Simulation summary

rev-vdW-DF2 run on adlayer of dmap on Al/Cu-terminated θ-CuAl2(101), 1.41 nm² cell, dmap: 1-dimethylamino-2-propoxide (remark: not checked against measurements; the surface itself rearranges; at best metastable in rev-vdW-DF2; lies above a mixture of thinner and denser layers in rev-vdW-DF2) finished: average formation energy per adsorbate at a coverage of 2.8 nm⁻², relative to gas-phase CH4, H2O, NH3 and H2 = 3.18 eV
r2SCAN+rVV10//rev-vdW-DF2 run on CN(ads) on RuAl(110), mixed Al–Ru termination, slab area 1.01 × 10⁻¹⁴ cm² per cell (remark: not checked against measurements; the slab's lower magnetic state isn't used) finished: average formation energy ΔE_form per adsorbed species at 1.0 adsorbates/nm², with gaseous CH4, NH3 and H2 as references = 1.86 eV, average formation energy ΔE_form per adsorbed species at 3.0 adsorbates/nm², with gaseous CH4, NH3 and H2 as references = 1.91 eV, average formation energy ΔE_form per adsorbed species at 3.9 adsorbates/nm², with gaseous CH4, NH3 and H2 as references = 1.88 eV, average formation energy ΔE_form per adsorbed species at 5.9 adsorbates/nm², with gaseous CH4, NH3 and H2 as references = 2.02 eV, average formation energy ΔE_form per adsorbed species at 7.9 adsorbates/nm², with gaseous CH4, NH3 and H2 as references = 2.05 eV, average formation energy ΔE_form per adsorbed species at 9.9 adsorbates/nm², with gaseous CH4, NH3 and H2 as references = 2.54 eV
RPBE//rev-vdW-DF2 run on C2H5 adlayer on Al-terminated Ni2Al3(10-11), slab area 1.21 × 10⁻¹⁴ cm² per cell (remark: not checked against measurements; a forced packing, past saturation) finished: mean formation energy per adsorbate at 9.1 per nm², against CH4(g) and H2(g) = 2.39 eV, mean formation energy per adsorbate at 9.9 per nm², against CH4(g) and H2(g) = 2.69 eV
optB88-vdW//rev-vdW-DF2 run on SiH-covered Rh(100), slab area 1.16 × 10⁻¹⁴ cm² per cell (remark: a forced packing, past saturation) finished: mean formation energy per adsorbate at 14.6 per nm², against SiH4(g) and H2(g) = -1.47 eV
optB88-vdW//rev-vdW-DF2 run on O-covered NiAl(100) surface with Al termination (atomic O adlayer), slab area 1.0 × 10⁻¹⁴ cm² per cell (remark: not checked against measurements) finished: average formation energy per adsorbate with respect to O2 gas, 1.0 adsorbates/nm² = -4.40 eV